DFT results

monoclinic RbAcPdO3 [C2/m] by r²SCAN -> Rb 4p orbital occupancy per atom 5.9, normalized first moment of the occupied Rb 4p projected density of states about the VBM -10.77 eV, Pd 4d orbital occupancy per atom 8.6, normalized first moment of the occupied Pd 4d projected density of states about the VBM -2.55 eV, Ac 6d orbital occupancy per atom 1.2, normalized first moment of the occupied Ac 6d projected density of states about the VBM -3.12 eV
monoclinic Bi2FeHfO6 [P21/c] by r²SCAN+U -> Bi 6s orbital occupancy per atom 1.8, normalized first moment of the occupied Bi 6s projected density of states about the VBM -8.99 eV, Bi 6p orbital occupancy per atom 1.3, normalized first moment of the occupied Bi 6p projected density of states about the VBM -4.76 eV, Fe 3d orbital occupancy per atom 6.2, normalized first moment of the occupied Fe 3d projected density of states about the VBM -3.30 eV
orthorhombic SrPd2Ag2Al [Cmmm] by r²SCAN -> Pd 4d orbital occupancy per atom 9.5, DOS-weighted average of E − EF over occupied Pd 4d states -2.79 eV, Ag 4d orbital occupancy per atom 9.8, DOS-weighted average of E − EF over occupied Ag 4d states -5.41 eV, Al 3p orbital occupancy per atom 2.5, DOS-weighted average of E − EF over occupied Al 3p states -3.08 eV
monoclinic LaZn9Ga3 [C2/m] by r²SCAN -> La 5d orbital occupancy per atom 3.0, DOS-weighted average of E − EF over occupied La 5d states -2.50 eV, La 4f orbital occupancy per atom 0.2, DOS-weighted average of E − EF over occupied La 4f states -1.51 eV, Zn 3d orbital occupancy per atom 10, DOS-weighted average of E − EF over occupied Zn 3d states -7.90 eV
rhombohedral Sr3GaRhO6 [R-3c] by r²SCAN -> Ga 4s orbital occupancy per atom 0.6, normalized first moment of the occupied Ga 4s projected density of states about the VBM -6.21 eV, Ga 4p orbital occupancy per atom 0.8, normalized first moment of the occupied Ga 4p projected density of states about the VBM -4.18 eV, Rh 4d orbital occupancy per atom 7.3, normalized first moment of the occupied Rh 4d projected density of states about the VBM -2.30 eV
tetragonal TiMo5Ga2 [P-4m2] by r²SCAN -> Ti 3d orbital occupancy per atom 2.9, DOS-weighted average of E − EF over occupied Ti 3d states -1.66 eV, Mo 4d orbital occupancy per atom 5.3, DOS-weighted average of E − EF over occupied Mo 4d states -2.29 eV, Ga 4s orbital occupancy per atom 1.0, DOS-weighted average of E − EF over occupied Ga 4s states -7.34 eV
GePTe [Pnna] by r²SCAN+rVV10 -> Ge 4s orbital occupancy per atom 1.4, normalized first moment of the occupied Ge 4s projected density of states about the VBM -9.25 eV, Ge 4p orbital occupancy per atom 2.5, normalized first moment of the occupied Ge 4p projected density of states about the VBM -4.65 eV, P 3p orbital occupancy per atom 3.4, normalized first moment of the occupied P 3p projected density of states about the VBM -3.29 eV
monoclinic Ra2MgCl6 [P21/c] by r²SCAN+rVV10 -> Cl 3p orbital occupancy per atom 5.8, normalized first moment of the occupied Cl 3p projected density of states about the VBM -1.20 eV
trigonal GaAmTeO6 [P-31c] by r²SCAN -> Am 5f orbital occupancy per atom 6.2, normalized first moment of the occupied Am 5f projected density of states about the VBM -0.66 eV, Te 5s orbital occupancy per atom 0.7, normalized first moment of the occupied Te 5s projected density of states about the VBM -10.90 eV, Te 5p orbital occupancy per atom 1.2, normalized first moment of the occupied Te 5p projected density of states about the VBM -6.94 eV
tetragonal CaPt7Sb2P2 [I4/mmm] by r²SCAN -> Pt 5d orbital occupancy per atom 9.0, DOS-weighted average of E − EF over occupied Pt 5d states -3.54 eV, Sb 5s orbital occupancy per atom 1.8, DOS-weighted average of E − EF over occupied Sb 5s states -9.34 eV, Sb 5p orbital occupancy per atom 3.1, DOS-weighted average of E − EF over occupied Sb 5p states -3.55 eV
La3Co13B2 [P6/mmm] by r²SCAN -> B 2p orbital occupancy per atom 2.7, DOS-weighted average of E − EF over occupied B 2p states -3.91 eV
orthorhombic CoZr6N4 [Cmcm] by r²SCAN -> Co 3d orbital occupancy per atom 7.8, DOS-weighted average of E − EF over occupied Co 3d states -2.12 eV, Zr 4d orbital occupancy per atom 2.7, DOS-weighted average of E − EF over occupied Zr 4d states -3.09 eV, N 2p orbital occupancy per atom 4.1, DOS-weighted average of E − EF over occupied N 2p states -5.12 eV
monoclinic BiPtO3 [P21/m] by r²SCAN -> O 2p orbital occupancy per atom 4.9, normalized first moment of the occupied O 2p projected density of states about the VBM -4.34 eV
rhombohedral AlTc3O12 [R3c] by r²SCAN -> Al 3p orbital occupancy per atom 0.6, normalized first moment of the occupied Al 3p projected density of states about the VBM -4.50 eV, Tc 4d orbital occupancy per atom 4.2, normalized first moment of the occupied Tc 4d projected density of states about the VBM -4.20 eV, O 2p orbital occupancy per atom 4.7, normalized first moment of the occupied O 2p projected density of states about the VBM -1.92 eV
monoclinic Sr2CuAg2 [C2/m] by r²SCAN -> Cu 3d orbital occupancy per atom 9.9, DOS-weighted average of E − EF over occupied Cu 3d states -2.65 eV, Ag 4d orbital occupancy per atom 9.9, DOS-weighted average of E − EF over occupied Ag 4d states -5.09 eV
tetragonal Nb2FeCoIr2Zn2 [P-4m2] by r²SCAN -> Ir 5d orbital occupancy per atom 8.1, DOS-weighted average of E − EF over occupied Ir 5d states -3.33 eV, Zn 3d orbital occupancy per atom 9.9, DOS-weighted average of E − EF over occupied Zn 3d states -7.23 eV
monoclinic Ra4Pd [P2/m] by r²SCAN+rVV10 -> Pd 4d orbital occupancy per atom 9.7, DOS-weighted average of E − EF over occupied Pd 4d states -3.04 eV
hexagonal Hf4AlC2Bi [P-6m2] by r²SCAN -> Hf 5d orbital occupancy per atom 3.0, DOS-weighted average of E − EF over occupied Hf 5d states -3.10 eV, Al 3p orbital occupancy per atom 2.2, DOS-weighted average of E − EF over occupied Al 3p states -2.33 eV, C 2p orbital occupancy per atom 3.3, DOS-weighted average of E − EF over occupied C 2p states -3.88 eV
monoclinic Sr2YbNbO6 [P21/c] by r²SCAN -> O 2p orbital occupancy per atom 5.0, normalized first moment of the occupied O 2p projected density of states about the VBM -2.30 eV
Sc5Ga2Si [I4/mcm] by r²SCAN -> Si 3p orbital occupancy per atom 3.5, DOS-weighted average of E − EF over occupied Si 3p states -2.45 eV
hexagonal BaPd2Ga [P63/mmc] by r²SCAN -> Ba 5p orbital occupancy per atom 6.0, DOS-weighted average of E − EF over occupied Ba 5p states -13.88 eV, Pd 4d orbital occupancy per atom 9.4, DOS-weighted average of E − EF over occupied Pd 4d states -3.06 eV, Ga 4s orbital occupancy per atom 1.4, DOS-weighted average of E − EF over occupied Ga 4s states -6.60 eV
orthorhombic ZrNiPt [Cmcm] by r²SCAN -> Zr 4d orbital occupancy per atom 3.0, DOS-weighted average of E − EF over occupied Zr 4d states -2.88 eV, Ni 3d orbital occupancy per atom 8.8, DOS-weighted average of E − EF over occupied Ni 3d states -2.16 eV, Pt 5d orbital occupancy per atom 8.9, DOS-weighted average of E − EF over occupied Pt 5d states -4.12 eV
orthorhombic Rb4P2Se6·4H2O [Pnnm] by r²SCAN -> Rb 4p orbital occupancy per atom 6.0, normalized first moment of the occupied Rb 4p projected density of states about the VBM -10.85 eV, H 1s orbital occupancy per atom 0.4, normalized first moment of the occupied H 1s projected density of states about the VBM -8.47 eV, P 3p orbital occupancy per atom 2.3, normalized first moment of the occupied P 3p projected density of states about the VBM -4.63 eV
triclinic C9H9FN2O [P-1] by r²SCAN+rVV10 -> N 2p orbital occupancy per atom 3.5, normalized first moment of the occupied N 2p projected density of states about the VBM -5.24 eV, F 2p orbital occupancy per atom 5.3, normalized first moment of the occupied F 2p projected density of states about the VBM -6.04 eV
triclinic C12H16Cl2CuN4O8 [P-1] by r²SCAN+rVV10 -> N 2p orbital occupancy per atom 3.8, normalized first moment of the occupied N 2p projected density of states about the VBM -5.59 eV, H 1s orbital occupancy per atom 0.6, normalized first moment of the occupied H 1s projected density of states about the VBM -6.31 eV, Cu 3d orbital occupancy per atom 9.3, normalized first moment of the occupied Cu 3d projected density of states about the VBM -2.26 eV
orthorhombic La11Cu4Zn9 [Cmmm] by r²SCAN -> Zn 3d orbital occupancy per atom 9.9, DOS-weighted average of E − EF over occupied Zn 3d states -7.11 eV
triclinic C8H7BaNO5 [P-1] by r²SCAN+rVV10 -> Ba 5p orbital occupancy per atom 6.0, normalized first moment of the occupied Ba 5p projected density of states about the VBM -10.93 eV, C 2p orbital occupancy per atom 2.5, normalized first moment of the occupied C 2p projected density of states about the VBM -5.13 eV, O 2p orbital occupancy per atom 4.9, normalized first moment of the occupied O 2p projected density of states about the VBM -3.37 eV
monoclinic Sr3Pd7Sb2 [P2/m] by r²SCAN -> Pd 4d orbital occupancy per atom 9.5, DOS-weighted average of E − EF over occupied Pd 4d states -2.76 eV, Sb 5s orbital occupancy per atom 1.6, DOS-weighted average of E − EF over occupied Sb 5s states -10.16 eV, Sb 5p orbital occupancy per atom 3.6, DOS-weighted average of E − EF over occupied Sb 5p states -3.60 eV
tetragonal LaNiPdGa2 [P4/nmm] by r²SCAN -> Pd 4d orbital occupancy per atom 9.2, DOS-weighted average of E − EF over occupied Pd 4d states -3.39 eV, Ga 4s orbital occupancy per atom 1.2, DOS-weighted average of E − EF over occupied Ga 4s states -6.48 eV, Ga 4p orbital occupancy per atom 2.2, DOS-weighted average of E − EF over occupied Ga 4p states -2.65 eV
monoclinic MnIrPt6 [C2/m] by r²SCAN -> Mn 3d orbital occupancy per atom 5.5, DOS-weighted average of E − EF over occupied Mn 3d states -2.96 eV, Ir 5d orbital occupancy per atom 7.9, DOS-weighted average of E − EF over occupied Ir 5d states -3.16 eV, Pt 5d orbital occupancy per atom 9.0, DOS-weighted average of E − EF over occupied Pt 5d states -3.57 eV
monoclinic Cs2SiSe4 [C2/m] by r²SCAN+rVV10 -> Cs 5p orbital occupancy per atom 6.0, normalized first moment of the occupied Cs 5p projected density of states about the VBM -7.76 eV, Si 3p orbital occupancy per atom 2.3, Se 4p orbital occupancy per atom 4.6, normalized first moment of the occupied Se 4p projected density of states about the VBM -1.83 eV
tetragonal MgNi2RuC [P4/mmm] by r²SCAN -> Ni 3d orbital occupancy per atom 8.8, DOS-weighted average of E − EF over occupied Ni 3d states -1.99 eV, Ru 4d orbital occupancy per atom 7.4, DOS-weighted average of E − EF over occupied Ru 4d states -2.58 eV, C 2p orbital occupancy per atom 3.4, DOS-weighted average of E − EF over occupied C 2p states -5.77 eV